First-principles data

- SnS3 (P21/m): r²SCAN+rVV10 ρ 3.66 g cm⁻³, energy relative to competing phases 182 meV atom⁻¹, cohesive energy (E$_{coh}$) 3.38 eV atom⁻¹
- LiCo$_{4}$O$_{8}$ (R$\bar{3}$m): DFT (r2SCAN) ρ 4.74 g cm⁻³, energy relative to competing phases 67 meV atom⁻¹, cohesive energy (E$_{coh}$) 4.59 eV atom⁻¹
- NbGe$_{32}$Si$_{31}$ (P$\bar{4}$3m): DFT (r2SCAN) ρ 3.97 g cm⁻³, energy relative to competing phases 82 meV atom⁻¹, cohesive energy (E$_{coh}$) 4.24 eV atom⁻¹
- HfGeSe (P4/nmm): DFT-PBEsol ρ 9.98 g cm⁻³, energy relative to competing phases -77 meV atom⁻¹, density of states at the Fermi energy 0.14 per eV per atom; vs experiment: density = 9.8 g/cm³ (tetragonal, X-ray density from lattice parameters)
- SrCu (P6$_{3}$/mmc): r²SCAN+rVV10 ρ 4.10 g cm⁻³, energy relative to competing phases -25 meV atom⁻¹, cohesive energy (E$_{coh}$) 3.09 eV atom⁻¹, density of states at the Fermi energy 0.50 per eV per atom
- Zr2Ti3Ge4 (P21/c): DFT (r2SCAN) ρ 6.67 g cm⁻³, energy relative to competing phases -81 meV atom⁻¹, cohesive energy (E$_{coh}$) 5.44 eV atom⁻¹, density of states at the Fermi energy 0.61 per eV per atom
- YZnSn (P6$_{3}$/mmc): r²SCAN+rVV10 ρ 6.62 g cm⁻³, energy relative to competing phases -60 meV atom⁻¹, cohesive energy (E$_{coh}$) 3.87 eV atom⁻¹, density of states at the Fermi energy 0.16 per eV per atom
- Mn$_{5}$Co$_{3}$ (Cmmm): DFT (r2SCAN) ρ 7.65 g cm⁻³, energy relative to competing phases 53 meV atom⁻¹, cohesive energy (E$_{coh}$) 3.94 eV atom⁻¹, density of states at the Fermi energy 0.25 per eV per atom
- NbCo$_{2}$Al$_{4}$ (R$\bar{3}$m): DFT (r2SCAN) ρ 5.37 g cm⁻³, energy relative to competing phases 177 meV atom⁻¹, cohesive energy (E$_{coh}$) 4.65 eV atom⁻¹, density of states at the Fermi energy 0.33 per eV per atom
- Sr$_{8}$As$_{5}$I (I$\bar{4}$): r²SCAN+rVV10 ρ 4.63 g cm⁻³, energy relative to competing phases -10 meV atom⁻¹, cohesive energy (E$_{coh}$) 3.77 eV atom⁻¹
- HfTiN$_{2}$ (C2/m): DFT (r2SCAN) ρ 9.89 g cm⁻³, energy relative to competing phases 33 meV atom⁻¹, cohesive energy (E$_{coh}$) 7.05 eV atom⁻¹, density of states at the Fermi energy 0.39 per eV per atom
- V$_{3}$GeC (Cmcm): DFT (r2SCAN) ρ 6.63 g cm⁻³, energy relative to competing phases -3 meV atom⁻¹, cohesive energy (E$_{coh}$) 5.64 eV atom⁻¹, density of states at the Fermi energy 0.55 per eV per atom
- K$_{9}$Y$_{3}$Si$_{12}$O$_{32}$F$_{2}$ (P$\bar{1}$): DFT (r2SCAN) ρ 2.86 g cm⁻³, energy relative to competing phases -20 meV atom⁻¹, cohesive energy (E$_{coh}$) 5.95 eV atom⁻¹
- TaVGeC (P$\bar{3}$m1): DFT (r2SCAN) ρ 10.12 g cm⁻³, energy relative to competing phases 38 meV atom⁻¹, cohesive energy (E$_{coh}$) 6.54 eV atom⁻¹, density of states at the Fermi energy 0.49 per eV per atom
- Ce3B2N4 (Immm): DFT (r2SCAN) ρ 7.05 g cm⁻³, energy relative to competing phases -17 meV atom⁻¹, density of states at the Fermi energy 0.80 per eV per atom; vs experiment: density = 6.86 g/cm³ (orthorhombic, single crystal, calculated from X-ray cell)
- dicalcium germanide (Pnma): r²SCAN+rVV10 ρ 3.09 g cm⁻³, energy relative to competing phases -75 meV atom⁻¹, cohesive energy (E$_{coh}$) 3.57 eV atom⁻¹
- Ta$_{3}$Nb$_{5}$ (P4/mmm): DFT (r2SCAN) ρ 11.59 g cm⁻³, energy relative to competing phases 7 meV atom⁻¹, cohesive energy (E$_{coh}$) 7.00 eV atom⁻¹, density of states at the Fermi energy 1.40 per eV per atom
- Ge$_{2}$Se$_{3}$ (P2$_{1}$/c): r²SCAN+rVV10 ρ 4.81 g cm⁻³, energy relative to competing phases 115 meV atom⁻¹, cohesive energy (E$_{coh}$) 3.41 eV atom⁻¹
- Li$_{2}$BaTe$_{2}$ (Pnma): DFT (r2SCAN) ρ 4.58 g cm⁻³, energy relative to competing phases 25 meV atom⁻¹, cohesive energy (E$_{coh}$) 3.49 eV atom⁻¹
- CaY$_{2}$O (R$\bar{3}$m): DFT (r2SCAN) ρ 3.92 g cm⁻³, energy relative to competing phases 186 meV atom⁻¹, cohesive energy (E$_{coh}$) 4.72 eV atom⁻¹, density of states at the Fermi energy 0.30 per eV per atom
- YWN$_{2}$ (P6$_{3}$/mmc): DFT (r2SCAN) ρ 10.74 g cm⁻³, cohesive energy (E$_{coh}$) 6.35 eV atom⁻¹, density of states at the Fermi energy 0.38 per eV per atom
- Cu3SiS4 (Pmn21): hybrid DFT (HSE06) ρ 4.03 g cm⁻³
- LiNi$_{3}$AlO$_{5}$ (C2/m): r²SCAN+U ρ 5.54 g cm⁻³, energy relative to competing phases 25 meV atom⁻¹
- Li$_{2}$AgIn$_{2}$ (R$\bar{3}$m): DFT (r2SCAN) ρ 6.25 g cm⁻³, energy relative to competing phases 33 meV atom⁻¹, cohesive energy (E$_{coh}$) 2.45 eV atom⁻¹, density of states at the Fermi energy 0.22 per eV per atom